First-principles data

crystal	symmetry	method	elastic stiffness constant C11 [GPa]	elastic stiffness constant C12 [GPa]	elastic stiffness constant C13 [GPa]	elastic stiffness constant C33 [GPa]	elastic stiffness constant C44 [GPa]
PdAg2Zn6	P-62m	r2SCAN	156	107	77.5	130	5.1